With HSE06 (VASP, on a learned potential's structure, mesh: 2), we obtain for the migration of boron along the 117° Si(IV)-O-Si(IV) bridge (no. 1) in model G of amorphous SiO2 a hopping barrier of 1.20 eV.
With HSE06 hybrid DFT, we obtain for across-type hop 27 of one Si atom along Si²⁺–O–Si⁴⁺ at the Si(110)–SiO2 boundary (model A, 149° Si–O–Si bridge) a hopping barrier of 2.17 eV.
With PET-MAD (a learned potential, repeats: 2x2x1), we obtain for antimony diffusion via the Si⁰–Si²⁺–O pathway at the SiO2/Si(110) interface (model C, entry 46, d(Si–Si) = 2.36 Å, ∠Si–O–Si = 141°) a hopping barrier of 0.33 eV.
Calculations on Ge hopping along Si²⁺-O-Si³⁺ at a Si(110)/SiO2 interface, model D (across 12: Si-O-Si 134°) with r2SCAN (VASP, on a learned potential's structure, mesh: 2) yield a hopping barrier of 0.66 eV.